First-principles data

[PET-OMat-S (machine-learned potential)] tetragonal Sc2Au2SnGe (space group P-4m2), neutral point defect V_Sc (site 1 of 2), 24-atom cell, from the pure elements: formation energy = 2.99 eV
[r2SCAN] (010)-oriented monoclinic In5P2AsSb2 surface (space group Cm), 8.7 Å film: mean distance to the nearest neighbour = 2.606 Å, distance between the film's outermost nuclei = 7.619 Å, shortest distance between two atoms = 2.522 Å
[LDA] (100)-oriented monoclinic Zr4PtZn surface (space group C2/m), 21.4 Å film: density of states within about 0.2 eV of the Fermi level = 1.009 states/eV per atom
[PBEsol] rhombohedral YZnGaO4 (space group R3m), point defect Ag_Zn, 1 in 4: substitution energy = 3.36 eV
[r2SCAN] orthorhombic WMoN2 (space group Pmm2), neutral point defect V_Mo (site 1 of 2), 32-atom cell, from the pure elements (remark: doubtful: it includes the strain energy of another functional's geometry): formation energy = -1.20 eV
[PBE+D3(BJ)] (100)-oriented tetragonal LaOCl surface (space group P4/nmm), 10.3 Å film (remark: doubtful: it includes the strain energy of another functional's geometry): surface energy = 0.89 J/m2
[vdW-DF-cx] trigonal W2MoCrN4 (space group P-3m1), point defect Ni_Cr, 1 in 4 (remark: doubtful: it includes the strain energy of another functional's geometry): substitution energy = 1.30 eV
[PBE] WMoGe2Si2 (space group C2/m), (100) surface, 16.2 Å film: work function = 4.47 eV
[PBEsol] tetragonal AlGa2P3 (space group I-4m2), neutral point defect V_Al, 30-atom cell (remark: doubtful: the moment doesn't fit the electron count, so bands are partly filled on this k-mesh): calculated widest gap near the Fermi level = 1.270 eV, calculated gap between filled and empty levels = 0.000 eV
[PBE] rhombohedral Hf2CS (space group R-3m) (remark: doubtful): density of states within about 0.4 eV of the Fermi level = 0.285 states/eV per atom
[PBEsol] cubic BaMg4La (space group F-43m): lattice constant a = 8.937 Å
[PBEsol] Sn2GePb (space group P3m1): density of states within about 0.2 eV of the Fermi level = 0.217 states/eV per atom, mean Fermi velocity = 4.133 10⁵ m/s
[revPBE] (110)-oriented orthorhombic TiVSi4 surface (space group F222), 4.1 Å film: work function = 3.83 eV
[PBE] TiAl2, (010) surface slab, about 12 Å thick: density of states within about 0.2 eV of the Fermi level = 0.481 states/eV per atom
[HSE06@PBE] (100)-oriented tetragonal In3P2As surface (space group I-4m2), 4.2 Å film: electron affinity = 3.27 eV
[HSE06] monoclinic Sb4SeSTe4 (space group Pm): calculated band gap = 0.26 eV
[SCAN] (11-20)-oriented rhombohedral CsKBr2 surface (space group R-3m), 9.9 Å film: electron affinity = 1.29 eV
[LDA] cubic SrZrO3 (space group Pm-3m): lattice constant a = 4.103 Å, density = 5.454 g/cm³, mean distance to the nearest neighbour = 2.221 Å, mean distance from Zr to its 6 nearest neighbours = 2.051 Å [measured: a = 4.154 Å (cubic perovskite), density = 5.48 g/cm³ (cubic, theoretical density)]
[PBE+D3(BJ)] rhombohedral BiSbSe2Te (space group R3m), two-dimensional (2D) nanosheet, 2 layers: ionization potential = 5.30 eV
[PBE] trigonal MgZn7S8 (space group P3m1): calculated band gap = 2.19 eV
[PBE] TaC, (11-20) film, about 8 Å thick, with V for the outermost Ta: work function = 3.99 eV
[PBE+D3(BJ)] (110)-oriented tetragonal In2PAs surface (space group I-42d), 8.6 Å film (remark: doubtful: it includes the strain energy of another functional's geometry): surface energy = 0.71 J/m2
[r2SCAN] hexagonal HfZr3Nb2N6 (space group P-6m2): density of states within about 0.4 eV of the Fermi level = 0.338 states/eV per atom
[r2SCAN] TiSiO4 (space group P2), Sb substituting for Ti (site 2 of 2), 1 in 6: calculated widest gap near the Fermi level = 1.857 eV, calculated gap between filled and empty levels = 1.079 eV